C9H9N3O5 (P21, monoclinic) by r2SCAN+rVV10 → mean atomic volume 9 Å3/atom
rubidium sodium scandium chloride (RbNaSc2Cl8) (R-3, rhombohedral) by r2SCAN+rVV10 → mean atomic volume 28 Å3/atom
Mn-Ni-Ga compound MnNi6Ga5 (Cmmm, orthorhombic) by r2SCAN meta-GGA → mean atomic volume 12 Å3/atom
nickel iridium silicide (Ni5Ir4Si4) (I4/m, tetragonal) by r2SCAN meta-GGA → mean atomic volume 12 Å3/atom
calcium silver osmium oxide (Ca2AgOsO6) (R3, rhombohedral) by r2SCAN meta-GGA → mean atomic volume 13 Å3/atom
Na3La2AcSe6 (C2/m) by r2SCAN+rVV10 → mean atomic volume 29 Å3/atom
Pt-Cu-Sn compound Pt8Cu2Sn (C2/m, monoclinic) by r2SCAN meta-GGA → mean atomic volume 15 Å3/atom
magnesium indium niobium oxide (Mg2InNbO6) (R3, rhombohedral) by r2SCAN meta-GGA → mean atomic volume 11 Å3/atom
ClF2Nd (Cmcm, orthorhombic) by r2SCAN meta-GGA → mean atomic volume 17 Å3/atom
scandium bismuth antimonide (Sc6Bi5Sb) (C2/m, monoclinic) by r2SCAN+rVV10 → mean atomic volume 26 Å3/atom
Ni-Cu compound NiCu2 (Pnma, orthorhombic) by r2SCAN meta-GGA → mean atomic volume 11 Å3/atom
cobalt iron fluoride (CoFe2F8) (I-42m, tetragonal) by r2SCAN+U → mean atomic volume 11 Å3/atom